DFT results

## kotulskite (PdTe) in P63/mmc, -1.2% uniaxial strain along [1-100]
PET-OMat-S (machine-learned potential) results
remark: without LO-TO splitting
ω_max(Γ): 165 1/cm

## Pb4SnS3Se2 in Imm2
revPBE0 results
mean atomic volume: 28 Å³/atom

## Sc3YAl2N6 in P-3m1
r2SCAN results
conduction-band effective mass: 0.34 m0

## Au3BiS4 in I-42m
WC results
electronic DOS in a window of about ±0.2 eV centered on the Fermi energy: 0.636 states/eV per atom

## Zr6In3CAs2 in Cm
PBEsol results
electronic DOS in a window of about ±0.4 eV centered on the Fermi energy: 0.504 states/eV per atom
Hill-averaged shear modulus GH: 53.72 GPa
polycrystalline Young's modulus (Hill): 136.7 GPa
maximum phonon frequency at Γ (simulation cell): 524.2 1/cm
mixing enthalpy with respect to R3m Zr2InAs and R3m Zr2InC: 39.4 meV/atom
isotropic Poisson ratio (VRH): 0.272

## cubic BAs, +2% biaxial strain in the (110) plane, other dimensions held
r2SCAN results
lowest optical phonon frequency at Γ (imaginary shown as negative): 660.8 1/cm

## SnGeMnTe4 in Cm
r2SCAN results
mean atomic volume: 30 Å³/atom

## HfMoSi2C4 in P3m1, +1% biaxial strain in the (0001) plane
HSE03 results
mean atomic volume: 12 Å³/atom

## CaMg5Se6 in C2/m, at 2 GPa
PBEsol results
lowest optical phonon frequency at Γ (imaginary shown as negative): 100.1 1/cm
average high-frequency dielectric constant: 6.598
mean long-wavelength refractive index: 2.569

## ZnN in F-43m
MS2 results
electronic DOS in a window of about ±0.4 eV centered on the Fermi energy: 0.706 states/eV per atom

## KTlPbI4 in Cm
PET-OMat-S (machine-learned potential) results
K0: 10 GPa

## Ti3SnC in Pm-3m
PBEsol results
ΔEf: -0.7 eV per atom